Formula & Symmetry & Case & Functional & Remark & Result \\
\hline
Bi3B5O12 & Pnma & Be on B's site, site 4c at 0.44 0.25 0.61 & r2SCAN+rVV10 with HSE06 band edges & further charges may be stable & (1−/0) acceptor level above the valence band 1.31 eV; (1−/0) acceptor level below the conduction band 3.39 eV \\
ordered In$_{0.5}$Ga$_{1.5}$O$_3$ & P$\bar{1}$ & (Ga_In + In_Ga) defect complex, charge: 0 & r2SCAN & - & energy required to interchange two atoms on nearby lattice sites 0.05 eV \\
Cu2Sb-type MnAlGe & P4/nmm & (101) surface, ending in Al over Mn & r2SCAN & - & E$_{vac}$ − E$_F$ 3.88 eV \\
ordered Hf$_{0.25}$Ti$_{0.75}$O$_2$ & P$\bar{1}$ & hafnium vacancy (VHf) & HSE06 & - & (0/2+) transition level above the valence band 1.12 eV; (0/2+) transition level below the conduction band 2.94 eV \\
NiSn(SO$_4$)$_2$ & C2/m & (001)-oriented surface, top layer half a plane of Sn, then O & r2SCAN+U & - & surface formation energy 0.20 J/m2 \\
Sc$_5$Ge$_4$ & Pnma & neutral germanium vacancy (VGe), site 8d at 0.22 0.04 0.03, Ge-rich & r2SCAN & - & formation energy E$_f$ 2.26 eV \\
low quartz (silica) & - & carbon-for-silicon substitution (CSi) & HSE06 & some electrons of C_Si(-2) may be the host's own; the host may rearrange around C_Si(-2); shallow levels aren't counted & lowest stable q -2 e \\
Mg$_3$Ag$_4$ & I4/mmm & (001)-oriented surface, top layer Ag, then Mg & r2SCAN & - & mean of the two principal surface stresses (tension positive) 1.6 N/m \\